DFT results

Crystal  Space group  Case  Theory  Remark  Result
A15 trimolybdenum silicide  Pm-3n  tungsten at the molybdenum position, 1 out of 24  r²SCAN  -  average DOS within approximately ±0.4 eV of the Fermi level 0.461 states/eV per atom
Nb4AuAlC2  P-6m2  (11-20) surface, 4.7 Å film  GGA-PBEsol  -  average DOS within approximately ±0.2 eV of the Fermi level 0.584 states/eV per atom
Ga3AlN3As  Cm  silicon at the gallium position (next to 4 N), Si doping level: 16.7%  r²SCAN  -  average DOS within approximately ±0.4 eV of the Fermi level 0.075 states/eV per atom
LuHCl  -  neutral vacancy on the hydrogen sublattice in a sheet, 24-atom cell, μi = μi(pure element)  vdW-DF2  doubtful: it includes the strain energy of another functional's geometry  energy of formation 0.55 eV